{"formula": "Zn0.67Mg0.33O with 4.17% cation-site Ti doping compensated by 4.17% cation-site vacancies in the layered-hexagonal (h-BN-type) phase, layers held planar", "case": "cell and ions relaxed to zero stress, single Zn28Mg16Ti2O48 SQS cell", "xc": "HSE06 on r2SCAN+rVV10 geometries", "remark": "this method missed its lab check", "calculated band gap (counting any defect levels) [eV]": 3.36}
{"formula": "reaction [Ga(C6H5N3)(H2O)5]³⁺ + C6H5N3 ⇌ [Ga(C6H5N3)2(H2O)4]³⁺ + H2O in aqueous solution", "case": "ligand, in any protonation state: benzotriazole", "xc": "PBE0-D3(BJ)/SMD//B3LYP-D4 with no outer waters", "remark": "the same calculation in ωB97M-V/SMD missed its lab check; the method's mean absolute error on like measurements is 10.0 log units", "log10 of the binding constant at 25 °C": 1.8}
{"formula": "4H-SiC", "sg": "P6_3mc", "case": "defect pair of a Si-on-C antisite and a vanadium dopant on a Si site, 4H polytype, charge -1, spin 1, on the quasi-cubic site of C and the quasi-cubic site of Si, about C3v symmetry, nucleus: V with 4 C at 2.00 to 2.42 Å and 4 Si at 2.28 to 2.65 Å, part of the defect and with the most spin", "xc": "r2SCAN on HSE06 geometries", "remark": "transition-metal guests' couplings missed their lab check; the orbital term is left out, and may be large", "isotropic ⁵¹V hyperfine coupling a [MHz]": -8.05, "axial ⁵¹V hyperfine coupling b (A∥ = a + 2b) [MHz]": 34.3}
{"formula": "MnCl2(s)", "sg": "R-3m", "case": "etch reaction MnCl2(s) + 2 iPrOH(g) → Mn(OiPr)2(g) + 2 HCl(g)", "xc": "ωB97M-V//r2SCAN+rVV10", "remark": "only r2SCAN+rVV10 has a lab check's verdict", "overall reaction energy per atom removed [eV]": 4.32}
{"formula": "rhombohedral BaTiO3", "case": "point defect Ca_Ba", "xc": "r2SCAN with HSE06 band edges", "remark": "the carriers may be the host's own; a charge may not be stable; a further charge may be stable", "highest stable charge [e]": 2}
{"formula": "ZnTe", "sg": "F-43m", "case": "interstitial Na at the perfect screw dislocation, Burgers vector 1/2⟨110⟩, line along ⟨110⟩, lowest core structure found, one defect per 17.3 Å of line", "xc": "HSE06 on r2SCAN geometries", "remark": "not checked against measurements", "most stable charge state (at the core, Fermi level at mid-gap) [e]": 1, "most stable charge state (in the bulk, Fermi level at mid-gap) [e]": 1, "transition level above the bulk valence band (+3/+2, at the core) [eV]": 0.32, "transition level above the bulk valence band (+2/+1, at the core) [eV]": 0.46, "transition level above the bulk valence band (+1/-1, at the core) [eV]": 1.46}
{"formula": "SiI2OCH3* → SiIOCH3* + I* step on ZrSi2(021) with Si termination and axes c < a < b", "xc": "rev-vdW-DF2", "remark": "not checked against measurements", "reaction energy (each species adsorbed separately) [eV]": -0.65}
{"formula": "Ruddlesden-Popper phase Sr5Ti4O13 with 1 K-for-Sr and 1 Ta-for-Ti substitutions per 2 formula units", "case": "lowest-energy ordering found, relaxed to zero stress, SG C2, in-plane axes of the ideal Ruddlesden-Popper cell labeled a ≤ b", "xc": "DFT (LDA)", "remark": "the same calculation in r2SCAN+rVV10 missed its lab check; the cell is polar, so this may be a frozen ferroelectric's response", "soft-mode frequency along a [cm-1]": 118, "soft-mode frequency along b [cm-1]": 105, "soft-mode frequency along c [cm-1]": 233, "soft-mode share of the ionic permittivity along a": 0.34, "soft-mode share of the ionic permittivity along b": 0.14, "soft-mode share of the ionic permittivity along c": 0.12}
{"formula": "oxygen vacancy near the interface of (1-100)-oriented GaN with SiO2", "case": "z = 4.5 Å into a-SiO2 (z = 0 at interface 1), bonding neighbors: 2 Si", "xc": "hybrid DFT (HSE06)", "remark": "one site in one model; shallow levels aren't counted", "stable charge with the Fermi level at the VBM of GaN [e]": 2, "stable charge with the Fermi level at the CBM of GaN [e]": 0.00}
{"formula": "gas-phase protolysis Pt(CH3)2CpI + HI → Pt(CH3)CpI2 + CH4", "xc": "ωB97M-V//ωB97X-D3(BJ)", "remark": "this method missed its lab check on transition metals' reaction enthalpies", "reaction enthalpy at 298 K [kJ/mol]": -96.9, "Gibbs energy of reaction at 100 °C and 1 bar [kJ/mol]": -92.1, "Gibbs energy of reaction at 200 °C and 1 bar [kJ/mol]": -90.4, "Gibbs energy of reaction at 300 °C and 1 bar [kJ/mol]": -88.5, "Gibbs energy of reaction at 400 °C and 1 bar [kJ/mol]": -86.4}
{"formula": "gas-phase TS for protolytic formation of Ta(CH3O)2(CH3)Cl2 from Ta(CH3O)(CH3)2Cl2 and CH3OH with release of CH4", "case": "on the singlet potential energy surface", "xc": "ωB97X-D3(BJ)", "H-C distance (forming bond) [Å]": 1.45, "H-C Mayer bond order (forming bond)": 0.37}
{"formula": "cubic diamond (C)", "case": "Ge_C–Mg_C center, charge -1, spin 1/2, about Cs symmetry, nucleus: C with 3 C at 1.45 to 1.53 Å and 1 Mg at 1.84 Å, 2.25 Å from the atom with the most spin", "xc": "hybrid DFT (HSE06)", "principal ¹³C hyperfine value (smallest in size) [MHz]": 90.7, "principal ¹³C hyperfine value (middle in size) [MHz]": 91.8, "principal ¹³C hyperfine value (largest in size) [MHz]": 210, "core-polarization part of the isotropic ¹³C hyperfine coupling [MHz]": -46.8}
{"formula": "reaction Al(C2H5)(Cp)* → Al(C2H5)* + (Cp)* on Al/Cu-terminated η2-CuAl(001) (axes b < c < a)", "xc": "rev-vdW-DF2", "remark": "this method puts whole depositions too far uphill", "reaction energy (each species adsorbed separately) [eV]": -0.38}
{"formula": "otherwise H-covered Si(110)", "case": "gain peak (mostly the antisymmetric deformation of CH3 bonded to Si) in the infrared difference spectrum (after less before, reacting groups only, field normal to the surface, 20 cm-1 line width) of the step SiH3CH3(g) → SiH3* + CH3* (at two bonded surface atoms (bare Si and bare Si)), 1.3 nm² cell", "xc": "r2SCAN+rVV10", "remark": "the product may have lower forms", "harmonic wavenumber [cm-1]": 1432}
{"formula": "HF-induced cleavage of the Si-C bond of SiF3-CH2F in water (cluster model of an as-deposited or plasma-treated low-k film)", "case": "3 additional explicit water molecules, 1 M etchant, associative mechanism", "xc": "DLPNO-CCSD(T)/CBS//B3LYP-D4 plus ωB97M-V/SMD solvation", "remark": "this method missed its lab check", "Gibbs energy of the reactant complex relative to the separated reactants (25 °C) [kJ/mol]": 28.4, "Gibbs energy of the first transition state relative to the separated reactants (Si-F forms, Si-O forms and H transfer, 25 °C) [kJ/mol]": 69.3, "Gibbs energy of the intermediate relative to the separated reactants (adduct, 25 °C) [kJ/mol]": 30.8, "Gibbs energy of the second transition state relative to the separated reactants (Si-C breaks and H transfer, 25 °C) [kJ/mol]": 134.7, "Gibbs energy of the product complex relative to the separated reactants (25 °C) [kJ/mol]": -105.6}
{"formula": "titanium-doped Hf0.5Zr0.5O2 in the polar Pca2_1 phase, Ti on 12.5% of cation sites", "case": "Hf14Zr14Ti4O64 SQS (one configuration), (001) film strained biaxially by 0%, collective polarization reversal, anions crossing the cation planes, Pbcm-mediated", "xc": "DFT (LDA)", "remark": "the same calculation in r2SCAN+rVV10 missed its lab check; real films switch at far lower fields", "intrinsic coercive field from the path's steepest slope (forward) [MV/cm]": 14.7, "intrinsic coercive field from the path's steepest slope (backward) [MV/cm]": 14.8}
{"formula": "Nb", "sg": "Im-3m", "case": "substitutional W (Nb site) at the 1/2⟨111⟩ dislocation of edge character, dislocation with b = 1/2⟨111⟩ lying along ⟨112⟩ in the (110) slip plane, defect–image distance 8.0 Å along the line", "xc": "DFT-PBEsol", "remark": "the same calculation in r2SCAN missed its lab check in other metals; only the best place tried, as it's hardly bound or is repelled", "binding energy to the dislocation (positive if they attract) [eV]": -0.07}
{"formula": "bixbyite In2O3", "sg": "Ia-3", "case": "N_O–v_In center, In sublattice position coordinated by 6 O atoms, mean separation 2.19 Å, total spin magnetization 0 μB (charge state +2), 1 μB (charge state +1)", "xc": "hybrid DFT (HSE06)", "remark": "it has rearranged away from the named sites; one charge is never the lowest (negative U); the host also self-traps holes; such energies were too low in their lab check", "vertical emission energy if radiative (hole capture at charge +1) [eV]": 0.89}
{"formula": "CH3CH(CH3)OH* → CH3C(CH3)OH* + H* on Ru(0001) precovered with 9.8 CO/nm²", "case": "cell cross-section 1.02 nm^2", "xc": "rev-vdW-DF2", "remark": "this method missed its lab check on clean surfaces' barriers; the barrier may be too high, as the path starts above the reactants' lowest state; the barrier may be too low, as DFT didn't follow the whole path; any barrier to entering the layer is left out", "energy of the transition state relative to the gas-phase reactant [eV]": 0.07}
{"formula": "β-Si3N4 (0001) facet functionalized with NH2 at 6.0/nm² and NH at 6.0/nm²", "case": "C atom (in C4H10O2Sb; bonded to 2 H, O and C; one of 2 alike) of the adsorbed product of the step N-H* + Sb(OEt)3 → N-Sb(OEt)2* + EtOH, coverage 0.67 × 10¹⁴ cm⁻²", "xc": "PBEsol ΔSCF on r2SCAN+rVV10 geometries", "remark": "not checked against measurements; the product may have lower forms; less sure, as electrons probably drifted into a level that the hole pulls down", "core-level C 1s binding-energy shift (relative to C bonded to 2 H, O and C in gaseous Sb(OEt)3) [eV]": -1.76}
{"formula": "borophosphosilicate glass with three B and two P to 14 Si (modelled as Si28B6P4O75)", "case": "reaction P=O + H2 → P(H)-OH of one molecule with one P=O bond, at the bond with the lowest transition state found", "xc": "PBE0-D3(BJ) on r2SCAN+rVV10 geometries", "remark": "barely checked against measurements; the glass is a bond-switching model; probably about 0.2 eV too low, to judge by coupled cluster on molecules", "activation barrier (from the molecule's lowest state beside the bond) [eV]": 1.23}
{"formula": "bilayer of SnSSe (Se-Sn-S from the bottom) on SnSSe (S-Sn-Se from the bottom) in AbC AcB stacking", "case": "stacking sequence read from the bottom up, capital letters denote anions", "xc": "HSE06 on r2SCAN+rVV10 geometries", "remark": "not checked against measurements", "mean electrostatic potential at the upper layer's atoms minus the lower's [mV]": 2.6}
{"formula": "Zn2SnO4 (P4122), with 25% of Sn replaced by Ge (3.1 × 10^21 cm^-3)", "case": "periodic charge-neutral doping, pristine r2SCAN lattice constants, SOC not included", "xc": "LAK on r2SCAN geometries", "remark": "the same calculation in HSE06 missed its lab check; other states lie between the host-like edges", "calculated change in the band gap on doping (between the host-like band edges) [eV]": -0.067}
{"formula": "β-Ga2O3", "sg": "C2/m", "case": "Ca_Ga–Zn_Ga center, charge -1, spin 1/2, on the Ga site with 4 O at a mean 1.84 Å and the Ga site with 6 O at a mean 2.00 Å, about C1 symmetry, nucleus: Ga with 4 O at 1.83 to 1.87 Å, 3.43 Å from the atom with the most spin", "xc": "r2SCAN on HSE06 geometries", "quadrupole coupling eQVzz/h of ⁶⁹Ga [MHz]": -16.9, "net spin on the atom (in its Voronoi cell) [electrons]": -0.001}